Computed values

orthorhombic Pt4 Rh3 (space group Immm), at p = 2 GPa by r2SCAN -> longest distance from Rh to its first shell of neighbours 2.790 Å, change in volume -0.709 %
orthorhombic Co1 Rh3 Sc2 Sn2 (space group Fmmm), -1.5% axial strain in the [100] direction by r2SCAN -> longest distance from Rh to its first shell of neighbours 3.053 Å, mean transverse strain 0.603 %
monoclinic Co1 Pt6 Rh2 Sc3 (space group C2/m), -1.2% (001) biaxial strain by r2SCAN -> longest distance from Rh to its first shell of neighbours 2.853 Å, strain normal to the (001) plane 0.774 %
orthorhombic Rh1 V1 (space group Cmmm), -3% (001) biaxial strain by r2SCAN -> longest distance from Rh to its first shell of neighbours 2.872 Å, strain normal to the (001) plane 2.767 %
orthorhombic Hf1 P1 Rh1 (space group Pnma), +1.5% (001) biaxial strain by r2SCAN -> longest distance from Rh to its first shell of neighbours 3.068 Å, strain normal to the (001) plane -1.088 %
monoclinic In7 Pt4 Rh2 Sn1 (space group Pm), +1.6% axial strain in the [100] direction by r2SCAN -> longest distance from Rh to its first shell of neighbours 2.773 Å, mean transverse strain -0.691 %
CrRh2Te4 (space group C2/m), -3% biaxial strain in the (100) plane by PBEsol -> longest distance from Rh to its first shell of neighbours 2.877 Å, strain normal to the (100) plane 3.141 %
monoclinic Rh1 Ru5 (space group C2/m), -2.4% (001) biaxial strain by r2SCAN -> longest distance from Rh to its first shell of neighbours 2.733 Å, strain normal to the (001) plane 1.872 %